We ran HSE06 on Ca₂Te₇O₁₆ in C2, No. 5 and found that its formation energy is -1.3 eV/atom.

When Tl2Cu2SiTe4 in Ibam is calculated with r2SCAN, the formation energy is -0.2 eV/atom.

When Li₂La₂Pr₄Ga in I4/mmm, No. 139 is calculated with r2SCAN, the formation energy is -0.1 eV/atom.

We ran r2SCAN on Sr4La4Al6WSiO24 in R3 and found that its formation energy is -3.4 eV/atom.

We ran PBEsol on Ti₃Ni₂₀P₆ in Fm-3m, No. 225 and found that its formation energy is -0.6 eV/atom.

When CdAlGe3Si3AsS in R3m is calculated with r2SCAN, the formation energy is -0.3 eV/atom.

We ran r²SCAN+rVV10 on Na₂MgGeTe₄ in I-4, No. 82 and found that its formation energy is -0.7 eV/atom.

When K₅Sr₂O₂ in P4/mmm, No. 123 is calculated with r2SCAN, the formation energy is -1.3 eV/atom.

When TlBi in P-3m1, No. 164 is calculated with r²SCAN+rVV10, the formation energy is 0.1 eV/atom.

When ordered Ba₀.₅Sr₀.₅OsIrB₂ in P-4m2, No. 115 is calculated with r2SCAN, the formation energy is -0.5 eV/atom.

We ran r2SCAN on niobium monoselenide (NbSe) in R-3m, No. 166 and found that its formation energy is -0.4 eV/atom.

When GeS in Cmcm is calculated with r²SCAN+rVV10, the formation energy is -0.3 eV/atom. When GeS (Pnma) is measured, the formation enthalpy is -17 kcal/mol, or -0.369 eV/atom (298 K).

We ran r2SCAN on BaZn₂Sb₂ in P-3m1, No. 164 and found that its formation energy is -0.6 eV/atom.

We ran r²SCAN+rVV10 on Al₉Sb₅Te₆ in Pmm2, No. 25 and found that its formation energy is -0.3 eV/atom.

We ran HSEsol on CsAuHfS₃ in Cmcm, No. 63 and found that its formation energy is -1.3 eV/atom.

We ran r2SCAN on NbNiGe in Pnma, No. 62 (spin-restricted) and found that its formation energy is -0.5 eV/atom.